First-principles data

When the initial uptake of (ethylcyclopentadienyl)(pyrrolyl)ruthenium with no inhibitor on bare Mo(110) vs. a-SiO$_{2}$ (4.1 OH/nm²) (precursor partial pressure 10 Pa) is calculated with transition-state theory on optB88-vdW//r2SCAN+rVV10 (no better than guessing on published processes) (remark: r2SCAN+rVV10 missed its lab check on sticking probabilities; first steps on ideal surfaces, not a film's selectivity; one patch of a glass that a learned potential made; the slab has a lower form; this approach missed its lab check on selectivity; uptake on Mo(110) may be too high; uptake on SiO2 is rough), the log10 of the ratio of the uptake rate on Mo(110) to that on SiO$_{2}$ at 150 °C is 0.0 and the log10 of the ratio of the uptake rate on Mo(110) to that on SiO$_{2}$ at 350 °C is 2.1.